PET-MAD-S 1.6 (machine-learned potential) predicts that cadmium substituting for gold (11-fold site) in Au4Ag7 [P-6m2, #187] (1 of 16 replaced) has an energy of substitution of -0.12 eV. HSE06 predicts that gold substituting for molybdenum in CrB-type molybdenum monoboride (7.14% Au-doped) has a DOS within ~0.4 eV of E_F of 0.325 states/eV per atom.